sapphire (Al2O3), Ga_Al–Zn_Al, charge +1, spin 1, about C1 symmetry, nucleus: O with 3 Al at 1.89 to 1.96 Å and 1 Zn at 2.07 Å, 2.63 Å from the atom with the most spin
functional: r2SCAN on HSE06 geometries
remark: HSE06, which gave the structure, may spread the hole too far
oxygen-17 quadrupole coupling constant (QCC): -4.24 MHz
net unpaired spin inside the atomic Voronoi polyhedron: 0.252 electrons

monoclinic ZrO2 (P21/c), La_Zr–Y_Zr, charge -1, spin 1/2, about C1 symmetry, nucleus: O with 1 Zr at 2.08 Å, 1 O at 2.14 Å, 1 Y at 2.17 Å and 1 La at 2.31 Å, with the most spin
functional: r2SCAN on HSE06 geometries
remark: this charge is never the stable one
oxygen-17 quadrupole coupling constant (QCC): -8.59 MHz
net unpaired spin inside the atomic Voronoi polyhedron: 0.502 electrons

HfSiO4 (I41/amd), N_O–P_Si, charge -1, spin 1/2, about C1 symmetry, nucleus: O with 1 Si at 1.61 Å and 2 Hf at 2.17 to 2.18 Å, 2.17 Å from the atom with the most spin
functional: DD-PBE0 on HSE06 geometries
remark: this charge is never the stable one; the sign means little, as η is near 1
oxygen-17 quadrupole coupling constant (QCC): 2.78 MHz

o-HfO2 (Pca21), Ti_Hf–v_O, charge -1, spin 1/2, on the O site with 4 Hf at a mean 2.18 Å, about C1 symmetry, nucleus: O with 1 Ti at 2.09 Å and 3 Hf at 2.15 to 2.27 Å, 2.09 Å from the atom with the most spin
functional: DD-PBE0 on HSE06 geometries
remark: the electron may be partly the host's own; the sign means little, as η is near 1
oxygen-17 quadrupole coupling constant (QCC): 0.93 MHz

ZrSiO4 (I41/amd), La on Zr's site, charge +1, spin 1, about C1 symmetry, nucleus: O with 1 Si at 1.68 Å, 1 Zr at 2.23 Å and 1 La at 2.60 Å, 5.15 Å from the atom with the most spin
functional: r2SCAN on HSE06 geometries
remark: the defect's images may have set the spin's place
oxygen-17 quadrupole coupling constant (QCC): -6.09 MHz
net unpaired spin inside the atomic Voronoi polyhedron: 0.407 electrons

ZnO, Ni_Zn, charge 0, spin 1, about Cs symmetry, nucleus: O with 3 Zn at 1.96 to 1.97 Å and 1 Ni at 1.99 Å, 1.99 Å from the atom with the most spin
functional: PBEsol on HSE06 geometries
oxygen-17 quadrupole coupling constant (QCC): 0.44 MHz
net unpaired spin inside the atomic Voronoi polyhedron: 0.102 electrons

HfZrO4 (Pc), Al_Hf–C_O, polar orthorhombic phase, Hf and Zr in alternate (001) planes, charge 0, spin 1/2, on the O site with 2 Hf and 1 Zr at a mean 2.11 Å, about C1 symmetry, nucleus: O with 1 Hf at 2.03 Å and 2 Zr at 2.04 to 2.13 Å, 3.06 Å from the atom with the most spin
functional: r2SCAN on HSE06 geometries
oxygen-17 quadrupole coupling constant (QCC): -0.75 MHz
net unpaired spin inside the atomic Voronoi polyhedron: 0.017 electrons

rutile SnO2 (P42/mnm), N on O's site next to Zn on Sn's site, charge 0, spin 1/2, about C1 symmetry, nucleus: O with 1 N at 1.34 Å, 1 Zn at 2.15 Å and 1 Sn at 2.27 Å, part of the defect, 1.34 Å from the atom with the most spin
functional: r2SCAN on HSE06 geometries
remark: the sign means little, as η is near 1
oxygen-17 quadrupole coupling constant (QCC): -11.9 MHz

β-Ga2O3, Cd_Ga, charge 0, spin 1/2, on the Ga site with 6 O at a mean 2.00 Å, about C1 symmetry, nucleus: O with 2 Ga at 1.88 to 2.02 Å and 1 Cd at 2.17 Å, with the most spin
functional: r2SCAN on HSE06 geometries
oxygen-17 quadrupole coupling constant (QCC): -6.49 MHz
net unpaired spin inside the atomic Voronoi polyhedron: 0.392 electrons

rutile GeO2, Ga_Ge–Si_Ge, charge 0, spin 1/2, about Cs symmetry, nucleus: O with 3 Ge at 1.86 to 1.92 Å, 2.6 Å from the atom with the most spin, mean of 2 alike
functional: r2SCAN on HSE06 geometries
oxygen-17 quadrupole coupling constant (QCC): 7.36 MHz
net unpaired spin inside the atomic Voronoi polyhedron: 0.029 electrons

cubic Y2O3 (Ia-3), Bi on Y's site, charge -1, spin 1/2, on the Y site with 6 O at a mean 2.28 Å, about C3 symmetry, nucleus: O with 3 Y at 2.19 to 2.28 Å, 2.61 Å from the atom with the most spin, mean of 3 alike
functional: r2SCAN on HSE06 geometries
remark: this charge is never the stable one
oxygen-17 quadrupole coupling constant (QCC): -1.92 MHz
net unpaired spin inside the atomic Voronoi polyhedron: 0.049 electrons

α-quartz SiO2, Mg_Si–K_i, charge 0, spin 1/2, about C1 symmetry, nucleus: O with 2 Si at 1.64 to 1.66 Å and 1 K at 2.77 Å, 5.01 Å from the atom with the most spin
functional: r2SCAN on HSE06 geometries
remark: HSE06, which gave the structure, may spread the hole too far
oxygen-17 quadrupole coupling constant (QCC): -5.44 MHz
net unpaired spin inside the atomic Voronoi polyhedron: 0.012 electrons